crystal; system; theory; remark; Mo 3d5/2 binding energy (referenced to the Fermi level, calibrated to one measured line) [eV]; binding energy offset of the molybdenum 3d5/2 photoemission peak from the substrate's own peak [eV]
pristine Mo(110); "surface Mo atom (bonded to 10 Mo, and to Cl of the adsorbate; level with the adsorbate-free surface's top heavy atom; one of 6 alike) beside intact adsorbed TiCl4, adsorbate coverage of 0.89 per nm²"; RPBE ΔSCF on r2SCAN+rVV10 geometries; "its lab check passed, but had no case like this; partly dissociated, with a bond stretched by over 18%; at best metastable, as a reacted form is lower"; 227.71; -0.18